We ran PET-OMat-S (machine-learned potential) on Sn2InAgLi4 (space group #166) and found that its shear modulus (Hill average) is 13.42 GPa, its Young's modulus (Hill average) is 35.95 GPa, its elastic constant C11 is 72.23 GPa, its elastic constant C12 is 25.21 GPa, its elastic constant C13 is 14.29 GPa and its elastic constant C33 is 82.97 GPa.
We ran PET-OMat-S (machine-learned potential) on Co3Zr3Ge2Si (space group #174) and found that its shear modulus (Hill average) is 72.49 GPa, its Young's modulus (Hill average) is 188.3 GPa, its elastic constant C11 is 228.4 GPa, its elastic constant C12 is 102.4 GPa, its elastic constant C13 is 131.3 GPa and its elastic constant C33 is 221.2 GPa.
When PbGe3 (space group R3m) is calculated with PET-OMAD-S (machine-learned potential), the shear modulus (Hill average) is 18.64 GPa, the Young's modulus (Hill average) is 49.45 GPa, the elastic constant C11 is 74.45 GPa, the elastic constant C12 is 34.20 GPa, the elastic constant C13 is 31.43 GPa and the elastic constant C33 is 85.50 GPa.
We ran MACE-MPA-0 (machine-learned potential) on PbMgO3 (space group #161) and found that its shear modulus (Hill average) is 64.32 GPa, its Young's modulus (Hill average) is 164.2 GPa, its elastic constant C11 is 223.5 GPa, its elastic constant C12 is 93.52 GPa, its elastic constant C13 is 73.91 GPa and its elastic constant C33 is 181.3 GPa.
We ran PET-OMat-S (machine-learned potential) on Fe2PdPtNi4 (space group Pmm2) and found that its shear modulus (Hill average) is 85.42 GPa, its Young's modulus (Hill average) is 209.8 GPa, its Poisson's ratio (Hill average) is 0.228, its longitudinal speed of sound in a polycrystal is 4.718 km/s, its transverse speed of sound in a polycrystal is 2.800 km/s and its elastic Debye temperature is 399.4 K.
When Si (space group Ia-3) is calculated with Tersoff (force field), the shear modulus (Hill average) is 41.75 GPa, the Young's modulus (Hill average) is 109.3 GPa, the energy relative to the lonsdaleite structure is 245.3 meV/atom, the Poisson's ratio (Hill average) is 0.310, the Vickers hardness (empirical estimate) is 6.304 GPa and the longitudinal speed of sound in a polycrystal is 7.715 km/s. Experiment gives Si (Fd-3m) a shear modulus of 67 GPa (polycrystal, 298 K), a Young's modulus of 162 GPa and a Vickers hardness of 1100 kgf/mm². Experiment gives Si (cubic, Fd-3m) a longitudinal speed of sound of 8.98 km/s (0 K). Experiment gives Si (diamond cubic, Fd-3m) a Poisson's ratio of 0.28 (300 K, (100) orientation).
When rock-salt ScN (space group Fm-3m) is calculated with PBE, the shear modulus (Hill average) is 155.8 GPa, the Young's modulus (Hill average) is 370.3 GPa, the elastic constant C11 is 386.6 GPa, the elastic constant C12 is 104.2 GPa, the elastic constant C44 is 166.3 GPa and the Poisson's ratio (Hill average) is 0.189.
When NiAg3 (space group #221) is calculated with SevenNet-0 (machine-learned potential), the shear modulus (Hill average) is 22.53 GPa, the Young's modulus (Hill average) is 62.41 GPa, the elastic constant C11 is 109.5 GPa, the elastic constant C12 is 80.62 GPa, the elastic constant C44 is 30.33 GPa and the Poisson's ratio (Hill average) is 0.385.
When MoNb2ZrN4 (space group #8) is calculated with PET-OMat-S (machine-learned potential), the shear modulus (Hill average) is 155.9 GPa, the Young's modulus (Hill average) is 393.6 GPa, the Poisson's ratio (Hill average) is 0.262, the longitudinal speed of sound in a polycrystal is 7.798 km/s, the transverse speed of sound in a polycrystal is 4.426 km/s and the elastic Debye temperature is 655.0 K.
We ran rigid-ion Morse (force field) on MgCo7O8 (space group P3m1) (remark: not the ground state) and found that its shear modulus (Hill average) is 33.20 GPa, its Young's modulus (Hill average) is 91.01 GPa, its elastic constant C11 is 170.2 GPa, its elastic constant C12 is 108.2 GPa, its elastic constant C13 is 95.49 GPa and its elastic constant C33 is 131.9 GPa.
We ran MACE-MPA-0+D3(BJ) (machine-learned potential) on SnMgSc2O6 (space group #187) and found that its shear modulus (Hill average) is 32.30 GPa, its Young's modulus (Hill average) is 90.42 GPa, its elastic constant C11 is 198.1 GPa, its elastic constant C12 is 179.6 GPa, its elastic constant C13 is 95.56 GPa and its elastic constant C33 is 223.8 GPa.
When NbTaC (space group #10) is calculated with PET-OMat-S (machine-learned potential), the shear modulus (Hill average) is 99.35 GPa, the Young's modulus (Hill average) is 259.3 GPa, the highest zone-centre vibration of the computed cell is 661.5 cm⁻¹ and the energy relative to the Pm order is 1.078 meV/atom.